compound & symmetry & case & theory & ballistic conductance per area (across the (001) plane) [×10¹⁵ S/m²] & ballistic conductance per area (across the (100) plane) [×10¹⁵ S/m²] & ballistic conductance per area (across the (010) plane) [×10¹⁵ S/m²] & ballistic conductance per area (across the (110) plane) [×10¹⁵ S/m²] & ballistic conductance per area (across the (101) plane) [×10¹⁵ S/m²] & ballistic conductance per area (across the (011) plane) [×10¹⁵ S/m²] \\
\hline
orthorhombic GaNi₂Y₂ & Immm, #71 & crystal structure from r²SCAN, cell edges a, b, c in order of increasing length & DFT-PBEsol & 0.518 & 0.591 & 0.362 & 0.545 & 0.612 & 0.421 \\